DFT results

Fe1 Hf6 In2 [P-62m], Zn_{In} defect, sublattice concentration 1/6 by PBEsol → density of states within about 0.4 eV of the Fermi level 1.049 states/eV per atom
Hg1 In1 P1 Se1 [R3m] by PET-OMat-S (machine-learned potential) → lowest optical phonon at the zone centre (negative if imaginary) 32.03 cm⁻¹